Task: estimate the SevenNet-l3i5 (machine-learned potential) result for IrIn<sub>2</sub>BiO<sub>8</sub> (#65) (-1.6% equibiaxial strain in (001)).
Answer: elastic strain energy 5.324 meV atom⁻¹ and direction-averaged in-plane stress σ<sub>ip</sub> (positive for tension) -4.114 GPa